| compound | symmetry | system | method | solute local moment [Bohr magnetons] | total magnetization change on defect formation [Bohr magnetons] |
|---|---|---|---|---|---|
| fcc nickel | - | hafnium substitutional | RPBE | -0.2 | -3.9 |
| cubic Co (cobalt) | Fm-3m, no. 225 | chromium substitutional | RPBE | -2.4 | -6.0 |